Compound  Space group  Case  Functional  Remark  Result
GaP  -  Cr_Ga, charge -2, spin 5/2, about Td symmetry, nucleus: P with 4 Ga at 2.35 to 2.37 Å, 5.97 Å from the atom with the most spin, mean of 12 alike  HSE06  -  site spin magnetisation (Voronoi-cell integration) 0.011 electrons; local s-channel spin population (PAW-sphere projection) 0.003 electrons; site-projected net spin of p character (PAW sphere) 0.004 electrons
amorphous In-Ga-Zn oxide (In:Ga:Zn = 2:1:3)  -  In atom (neighbours O at 2.08, 2.21, 2.24 and 2.27 Å; H at 1.79 Å; nearest metal In at 3.31 Å; 1.79 Å from the defect) at an O vacancy holding one H (charge +1; as H on metal; the missing O was bonded to 3 In and 1 Zn; nearest metals In at 2.0 Å, Zn at 2.3 Å, In at 2.4 Å, In at 2.5 Å and Zn at 2.8 Å)  HSE06 ΔSCF on r2SCAN geometries  not checked against measurements; a learned potential made the glass; without the cell's charged background, about 0.2 eV higher per unit of positive charge  In 3d core-level shift (CLS) from the mean In binding energy in the pristine film 0.37 eV
clean Ge(001)-2x1  -  reaction Si2H6(g) → Si2H5* + H* (dissociative adsorption; Si2H5 goes to the P atom and H to the Ge atom) at the two atoms of one dimer (bare Ge and bare P), 2.56 nm² slab cell  r2SCAN+rVV10  this method missed its lab check on barriers  activation energy from the adsorbed state 0.42 eV; ETS − E(separated reactants) -0.10 eV; reverse reaction barrier 1.40 eV; overall reaction barrier, maximum energy rise from any state to a subsequent state 0.42 eV
bare Mo(110) surface  -  O atom (bonded to C and Ti) of intact adsorbed Ti(OiPr)4, 0.65 nm⁻² coverage  RPBE ΔSCF on r2SCAN+rVV10 geometries  its lab check passed, but had no case like this; the hole is probably overscreened in this small cell; a charge-transfer final state, so the main line may lie higher  EB(O 1s) (EF = 0, calibrated to one experimental line) 531.49 eV
bilayer of GaSe-type GaInS2 (S-In-Ga-S from the bottom) on SnSe2 in AbC AccA stacking  -  stacking listed bottom to top, anions in uppercase, layers strained to a common in-plane lattice constant  rev-vdW-DF2 with spin-orbit coupling  not checked against measurements  VBM at Γ relative to the vacuum level above -5.673 eV; fraction of the VBM probability density in layer 1 from the bottom 100 %; fraction of the VBM probability density in layer 2 from the bottom 0.00 %; CBM energy at the M point referenced to the top-surface vacuum level -5.107 eV; contribution of layer 1 from the bottom to the conduction band minimum 96 %; contribution of layer 2 from the bottom to the conduction band minimum 4 %
aqueous cleavage of the Ge-Ge bond of Ge(OGeH3)2(GeH3)-GeH3 (a cluster model of germanium under its native oxide) by HF  -  3 additional explicit H₂O, etchant at 1 mol L⁻¹, associative reaction path  ωB97M-V/SMD//B3LYP-D4  this method missed its lab check; no saddle was found, so a constrained structure stands in for it  second-transition-state electronic energy ΔE measured from the isolated reactants (Ge–Ge bond scission) 64.3 kJ/mol
gas-phase reaction MoOCl4 + Si(OH)(CH3)(OSiH3)2 → Mo(OSi(CH3)(OSiH3)2)(OH)Cl4  -  second reactant: a molecular model of a silanol beside a methyl; surface modeled: a low-k organosilicate  ωB97X-D3(BJ)  -  H–O distance in the product (broken bond) 4.11 Å
bare α-Al2O3(1-102)  -  ordered monolayer of the thiol C10H5F17S (R-SH → RS* + H*, R = 1H,1H,2H,2H-perfluorodecyl, H* on a surface anion), 3.08 molecules per nm², 3 per cell  rev-vdW-DF2  not checked against measurements  grafting energy per molecule from the vapour onto the ungrafted surface (favourable when negative) -2.01 eV; SAM formation energy per area vs the unfunctionalized surface and gas-phase precursor (favorable when negative) -6.2 eV/nm²
amorphous ternary oxide containing gallium and zinc in a mole ratio of 1 to 2  -  Ga atom (bonded to 4 O at 1.84 to 1.89 Å), defect-free, melt-quenched sample 6  LAK on r2SCAN geometries  such values missed their lab check; a learned potential made the glass  ⁷¹Ga quadrupole coupling constant (C_Q) 17.0 MHz
Cu  Fm-3m  randomly placed Mg atoms on Cu sites, 25.0 per 100 lattice sites  PBEsol  the lattice partly rebuilt itself on relaxing; a cell changed shape, which a film might not allow  shortest Mg–Mg distance 2.64 Å; d_min(Mg–Cu) 2.46 Å; shortest Cu–Cu distance 2.31 Å
(110)-oriented silicon with hydrogen surface termination outside the reaction site  -  band of the umbrella of SiH3 bonded to Si (one mode per cell) at the reacting site after the step Si2H6(g) → Si2H5* + H* (at two bonded surface atoms (bare Si and bare Ge)), lateral cell size 1.3 nm²  r2SCAN+rVV10  not checked against measurements; the product may have lower forms  integrated IR absorption intensity per cell, polarised along the surface normal 30 km/mol
bilayer of a-HfO2 on top of a-InGaZn4O7  -  O atom (bonded to 1 O at 1.29 Å and 1 Ga at 2.13 Å with an angle of 122°; 1.9 Å from the defect's centre; 1.8 Å into the amorphous InGaZn4O7 from the interface) at a Zn vacancy with added H (charge +2; spin moment 1 μB; 2.5 Å into the amorphous InGaZn4O7 from the interface) in a stack  HSE06  one small model of the interface; includes a wider rearrangement of the stack; atoms move off their sites; the passivant doesn't stay bonded at the defect  net charge on O from ground-state IAO population analysis -0.17 e
InP  -  In_P, charge -1, spin 1/2, about Cs symmetry, nucleus: P with 4 In at 2.56 to 2.57 Å, 4.26 Å from the atom with the most spin, mean of 2 alike  r2SCAN on HSE06 geometries  -  site spin magnetisation (Voronoi-cell integration) 0.063 electrons
crystalline CdBr2  -  layered form in space group P63mc, primitive cell containing 2 formula units  rev-vdW-DF2  this method missed its lab check on differences between like compounds; melting and decomposition are ignored; this functional's sublimation energies depend on the pseudopotentials  log10 vapour pressure (Pa) at 25 °C -12.4; log10 vapour pressure (Pa) at 350 °C 1.1; log10 vapour pressure (Pa) at 400 °C 2.0; log10 vapour pressure (Pa) at 450 °C 2.8; equilibrium sublimation temperature at p = 1 Torr 679 K
GaN  -  (Be_i–P_N) defect complex, charge +1, spin 1/2, about Cs symmetry, nucleus: Be with 2 N at 1.73 Å, 1 P at 2.09 Å and 5 Ga at 2.23 to 2.42 Å, part of the defect and with the most spin  DD-PBE0 on HSE06 geometries  this charge is never the stable one  ⁹Be Fermi contact parameter -71.5 MHz; ⁹Be anisotropic hyperfine parameter b (A∥ = a + 2b) -4.40 MHz; CQ(⁹Be) 0.44 MHz; site spin magnetisation (Voronoi-cell integration) 0.335 electrons
reaction Sc(acac)3* → Sc(CH3C(O)CHC(CH2)O)(acac)2* + H* on Al/Sc-terminated Al3Sc(111) precovered with 10.3 Sc per nm²  -  2.03 nm² cell, acac: acetylacetonate  harmonic transition-state theory on rev-vdW-DF2  this method missed its lab check on clean surfaces' barriers; the surface itself rearranges; it may split as it lands; may be too fast, as any rise to the separated fragments isn't counted  log10 of the rate constant of the forward reaction in s⁻¹ at 200 °C 8.0; log10 of the rate constant of the forward reaction in s⁻¹ at 300 °C 8.9; log10 of the rate constant of the forward reaction in s⁻¹ at 400 °C 9.5
beta-SiC  -  (H_i–C_Si) defect complex, 3C polytype, charge +1, C3v symmetry, local vibrational mode: the 2nd highest of 4, 2-fold degenerate  r2SCAN  may lie within the host's longitudinal optical band  Δω_harm (H→D at the defect) -7.6 cm-1; H/D wavenumber ratio in the harmonic approximation on deuteration of the defect 1.008; harmonic vibrational frequency shift on substituting ¹³C for the defect's ¹²C -12.1 cm-1
HfO2/SiO2 bilayer on (110) silicon  -  O atom (bonded to 3 Hf at 2.05 to 2.19 Å; 2.6 Å from the defect's centre; 1.0 Å into the amorphous HfO2 from the SiO2/HfO2 interface nearest the channel's upper face) at an O vacancy (charge +2; 1.5 Å into the amorphous HfO2 from the SiO2/HfO2 interface nearest the channel's upper face) in a stack  HSE06  one small model of the interface  net charge on O from ground-state IAO population analysis -0.78 e
cleavage of the Si-N bond in Si(NHSiH3)F2-NHSiH3 (Si3N4 cluster model) by aqueous F⁻ in the presence of NH4⁺  -  3 extra explicit H2O, [preassociated etchant] = 1 M, associative mechanism  PBE0-D3(BJ)/SMD//B3LYP-D4  this method missed its lab check; a lower path may exist; ωB97M-V's Si-N barriers are far below those from measured etch rates  Gibbs energy of activation at 25 °C taken as the largest increase from the reactants or any preceding minimum 55.9 kJ/mol; base-10 logarithm of the per-bond Eyring rate in s⁻¹ at 25 °C and a pre-associated etchant concentration of 1 mol L⁻¹ 3.0
perovskite CaTiO3 with 1 Bi for Ca and 1 Sc for Ti in 8 formula units  -  one quasi-random cell, stress-free, space group P1, pseudocubic axes a ≤ b ≤ c  PBEsol  not checked against measurements; the perovskite cell's tilts and polarity may come from its cation order; functionals disagree on how polar it is; includes local shifts around the defects  average polar displacement of Ti along a 0.042 Å; average b-axis polar displacement of titanium atoms 0.020 Å; average polar shift of Ti in the c direction 0.063 Å
F-terminated amorphous HfO2 (6.7 F nm⁻²)  -  surface O atom (bonded to 3 Hf, and to B of the adsorbate; 3.0 Å below the adsorbate-free surface's top heavy atom) beside intact adsorbed BCl3, 0.84 nm⁻² coverage  PBEsol ΔSCF on r2SCAN+rVV10 geometries  its lab check passed, but had no case like this; one small patch, and a learned potential made the glass; the surface is metastable, as it has a lower form  BE(O 1s) relative to E_vac of the surface prior to adsorption (single-line experimental calibration) 537.47 eV; XPS chemical shift of O 1s from the substrate component 1.69 eV
β-Si3N4(0001) functionalized with NH2 at 6.0/nm² and NH at 6.0/nm²  -  band of the N-H stretch of NH bonded to two Si (one mode per cell) at the reacting site after the step N-H* + HfI4 → N-HfI3* + HI, lateral cell size 1.5 nm²  PBEsol  the product may have lower forms  mean internuclear distance r of the bonds taking part in the stretch 1.024 Å
fluorinated wurtzite ZnO(0001), with 5.6 bridging F per nm²  -  surface Zn atom (bonded to 3 O and F; 1.2 Å below the adsorbate-free surface's top heavy atom; one of 4 alike) beside reacted acetic acid (split into C2H3O2 (on Zn) and H (on F)), 0.92 nm⁻² coverage  HSE06 ΔSCF on r2SCAN+rVV10 geometries  its lab check passed, but had no case like this; the slab has an unscreened polarization field; the slab's own field lowers the top's lines by roughly 0.2 eV against the substrate's; other products may be lower  XPS chemical shift of Zn 2p3/2 from the substrate component 0.54 eV
α-cristobalite SiO2(101) slab bearing 4.9 single silanols (≡Si-OH) per square nanometer of surface  -  band of the Si-O stretch of OH bonded to Si (the lower in wavenumber of 2 such; one mode per cell) at the reacting site after the step O-SiMe3* + SiH(NMe2)3 → O-SiH(NMe2)2* + SiMe3(NMe2) (earlier: SiMe3(NMe2) binds at O-H and loses NMe2 as HNMe2), lateral cell size 1.6 nm²  rev-vdW-DF2  the product may have lower forms  mean internuclear distance r of the bonds taking part in the stretch 1.644 Å
zinc-blende ZnS  -  Ge_Zn  r2SCAN  -  shortest Ge–S separation, defect charge +2 2.25 Å; distance of the Ge atom from the lattice site, charge +2 0.01 Å
(110) face of rutile TiO2 without adsorbates  -  etch step *TiCl + HCl(g) → *TiCl-Cl + H (on 1 O) (HCl splitting its H-Cl bond; once the site has reacted with 1 HCl), lateral cell area of 1.15 nm²  r2SCAN+rVV10  other bonds change too; sensitive to the slab's thickness  ZPE correction to the reaction energy (separated reactants → product) 0.14 eV
diffusion of the Cu vacancy in bulk θ-CuAl2  -  -  r2SCAN+rVV10  the same calculation in r2SCAN missed its lab check  migration energy 0.85 eV
amorphous ternary oxide containing gallium and zinc in a mole ratio of 5 to 1  -  O atom (neighbours Ga at 1.81 Å (which has 4 O), Ga at 1.89 Å (5 O), Ga at 2.02 Å (5 O)), pristine structure from quench run 1, 1 eV line broadening, absolute energy scale set by the measured peak of ZnO  LAK with a full core hole on r2SCAN geometries  such values missed their lab check; a learned potential made the glass  O K-edge absorption onset at a cross section of 0.25 Mb 532.77 eV; O K-edge XAS centroid (528–548 eV) 538.95 eV; O K-edge XANES peak energy (peak 1 of 2) 534.6 eV; O K-edge absorption peak energy (2nd of 2 peaks) 547.4 eV
the reaction N2H4* → NH2NH* + H* on Rh(111) precovered with 11.9 F per nm²  -  1.01 nm² cell  RPBE//rev-vdW-DF2  a lower path, on which other bonds change too, may exist  activation barrier relative to the adsorbed reactant 2.51 eV; reverse barrier referenced to the products adsorbed separately 1.42 eV; ΔETS relative to the clean surface (gas-phase reference for both) 0.34 eV
VSi2  P6222  randomly placed Si vacancies, 3.2 defects per 100 total sites or 5% of Si sites, initial moments parallel, no phonons, isotropic average, spin-up and spin-down conductivities summed  r2SCAN + Kubo-Greenwood on PBEsol geometries  spin mixing could raise it; the host has few or slow carriers, so it may be off severalfold; some moments ended antiparallel, which may not be the lowest order; this functional tends to overestimate metals' moments  residual (zero-temperature) resistivity 129 μΩ·cm; ρ_res/c (c = defect concentration) 41 μΩ cm per % of sites
aqueous OH⁻ etching of the Si–Si bond in SiH2(NH2)-SiH3, a cluster model of Si-rich nitride  -  3 additional explicit H₂O, etchant at 1 mol L⁻¹, associative reaction path  ωB97M-V/C-PCM//B3LYP-D4  this method missed its lab check  Gibbs energy ΔG of the post-reactive complex relative to the reactants at infinite separation (25 °C) -96.4 kJ/mol
reaction Ni(CH2CHCH2)(Cp)* → Ni(CH2CHCH)(Cp)* + H* on Al-terminated NiAl(100)  -  -  harmonic transition-state theory on r2SCAN+rVV10//rev-vdW-DF2  the same calculation in rev-vdW-DF2 missed its lab check on barriers; the barrier may be too low, as DFT didn't follow the whole path  log10 of the rate constant of the forward reaction in s⁻¹ at 200 °C 4.0; log10 of the rate constant of the forward reaction in s⁻¹ at 300 °C 5.5; log10 of the rate constant of the forward reaction in s⁻¹ at 400 °C 6.6; log10 of the reverse reaction rate per site in s⁻¹ at unit coverages and 300 °C 1.8; reactive sticking coefficient at 300 °C (log10) 0.0